DFT results

Crystal & System & Theory & Remark & Result \\
\hline
Si(100)(2×1)-F, one F atop each dimer atom & etch step (*Ge)SiF3 + *Ge-F → *Ge + *Ge + SiF4(g) (SiF4 leaving, with a neighbour's F; once the site has reacted with 2 F2; Ge in place of three of the site's Si neighbours), 1.18 nm² supercell & r2SCAN+rVV10 & - & silicon-fluorine distance in the transition-state geometry, for the bond that forms 1.68 Å; Ge-F separation at the saddle point (bond broken in the reaction) 2.13 Å; Si-Ge separation at the saddle point (bond broken in the reaction) 2.72 Å; lower bound on the magnitude of the transition-state imaginary frequency 68 cm^-1 \\
alpha-quartz SiO2 & Si interstitial, total magnetic moment 0 μB for q = +4 and 1 μB for q = +3, metastable configuration at q = +4 & DD-r2SCAN & one charge is never the lowest (negative U); an unsure charge correction & transition level (3+/4+) above E_v 3.03 eV; transition level (3+/4+) below E_c 7.55 eV \\
the gas-phase reaction TeHMe → Te + CH4 & - & PBE0-D3(BJ) & not checked against measurements; spin-orbit coupling is treated only roughly & ΔH_rxn at 298 K 66.2 kJ/mol; molar reaction entropy Δ_rS_m at 298 K and 1 bar 90 J/(mol K) \\
hydroxylated (-111) surface of monoclinic HfO2 with 2.3 terminal and 2.3 bridging OH groups per nm² & surface Hf atom (bonded to 6 O and H; 1.7 Å below the adsorbate-free surface's top heavy atom) beside reacted Ta(NMe2)5 (turned into C10H31N5Ta (with H from the slab, on Hf and O)), surface concentration Γ = 0.76 nm⁻² & HSE06 ΔSCF on r2SCAN+rVV10 geometries & its lab check passed, but had no case like this; its calibration, in a metal, may not carry over; other products may be lower; less sure, as electrons probably drifted into a level that the hole pulls down; less sure for a transition metal in a compound & Hf 4f7/2 core ionization energy (relative to the vacuum level of the surface with no adsorbate, calibrated using one experimental peak) 21.56 eV \\
Mo(110) (clean surface) & reaction MoCp2H2 → MoH(C5H5)2* + H* (MoCp2H2 = bis(cyclopentadienyl)dihydridomolybdenum), lateral cell area 1.12 nm², under 10 Pa of gas & transition-state theory on rev-vdW-DF2//r2SCAN+rVV10 & this method missed its lab check on sticking probabilities; a lower path may exist; the adsorbed molecule has a nearly broken bond; the saddle may be that of another motion & Arrhenius activation energy of the reaction from the adsorbed state at 250 °C 0.28 eV; log10 of the first-order rate constant for reaction of the adsorbed species, in s⁻¹, at 250 °C 10.2 \\
single Ru adatom at a close-packed step on the Ta(110) surface & - & transition-state theory on RPBE with PBEsol's prefactor & the same calculation in r2SCAN+rVV10 missed its lab check on barriers; the prefactor is assumed, and may be tenfold off & exchange rate per path for step descent at 25 °C 0.012 s⁻¹; exchange rate per path for step descent at 100 °C 8.5 s⁻¹; exchange rate per path for step descent at 250 °C 14000 s⁻¹; exchange rate per path for step descent at 400 °C 890000 s⁻¹ \\
wurtzite AlN doped with Hf (12.5% of cation sites), charge-compensated by cation vacancies (4.17% of cation sites) & σ = 0, monodomain, single SQS configuration, Al40Hf6N48 & DFT-r2SCAN & the same calculation in r2SCAN+rVV10 missed its lab check & d33 12.1 pm/V; d31 -4.0 pm/V; d15 -2.2 pm/V; effective thin-film piezoelectric constant d33,f, clamped in plane, along c 8.69 pm/V \\
thermally activated iridium ALD on (111)-oriented Ir with (η5-C5H5)Ir(CO)2, HI and H2 dosed in that order & doses: 10 Pa for 2 s then 100 Pa for 10 s then 100 Pa for 10 s, with 5 s purges & a mean-field microkinetic model on optB88-vdW//rev-vdW-DF2 (worse than guessing on published processes) & this model missed its lab check; the precursor already loosens a ligand as it lands; the model has no sink for the precursor's carbon, so any that stays limits growth; self-limited growth, with solid C favoured & net Ir GPC at 400 °C 3.5 atoms/nm² \\